isolated Cu adatom on Cu(100) with in-surface Sb at a concentration of 1/4 ML / transition-state theory on RPBE with r2SCAN+rVV10's prefactor (remark: not checked against measurements; the adatom is metastable, as it's lower once it enters or rearranges the surface; the added element's arrangement is assumed; the prefactor is assumed, and may be tenfold off) / rate per path of exchange with a surface atom (25 °C): 6e+09 s⁻¹ / rate per path of exchange with a surface atom (100 °C): 2.2e+10 s⁻¹ / rate per path of exchange with a surface atom (250 °C): 9.5e+10 s⁻¹
one adsorbed W atom on an Mo(100) substrate / transition-state theory on r2SCAN+rVV10 with PBEsol's prefactor (remark: this method missed its lab check on barriers; the slab's magnetism may be an artefact; the prefactor is assumed, and may be tenfold off) / rate per path of exchange with a surface atom (25 °C): 3.1e-14 s⁻¹ / rate per path of exchange with a surface atom (100 °C): 5.1e-09 s⁻¹ / rate per path of exchange with a surface atom (250 °C): 0.0045 s⁻¹ / rate per path of exchange with a surface atom (400 °C): 8.9 s⁻¹